{"compound": "PdHf3", "space_group": "Cmcm", "method": "r²SCAN", "formation energy per atom [eV per atom]": -0.33}
{"compound": "Cd(H2PO4)2·2H2O", "space_group": "P21/c", "method": "r2SCAN+rVV10", "formation energy per atom [eV per atom]": -1.59}
{"compound": "AgAu2Sn2", "space_group": "Immm", "method": "r²SCAN", "formation energy per atom [eV per atom]": -0.03}
{"compound": "Na3Ca2ReO6", "space_group": "C2/m", "method": "r²SCAN", "formation energy per atom [eV per atom]": -2.28}
{"compound": "CmBr3", "space_group": "Cmcm", "method": "r2SCAN+rVV10", "formation energy per atom [eV per atom]": -2.06}
{"compound": "In3Pt2RhLa3", "space_group": "P-62m", "method": "r²SCAN", "formation energy per atom [eV per atom]": -1.02}
{"compound": "CuRuNiNb", "space_group": "Pmmm", "method": "r²SCAN", "formation energy per atom [eV per atom]": -0.17}
{"compound": "OsScSrO6", "space_group": "P312", "method": "r²SCAN", "formation energy per atom [eV per atom]": -2.33}